Calculated properties

[vdW-DF-cx] GePbO2 (space group P4mm): E_form = -1.25 eV per atom